Calculated properties

Formula & Space group & System & Functional & Lattice constant a [Å] & Mean distance from the doped site to its 4 nearest neighbours [Å] & Change in volume per atom [%] \\
\hline
ZnO & F-43m & Sn substituting for Zn, 1 in 16 & DFT-r2SCAN & 4.598 & 2.168 & 3.028 \\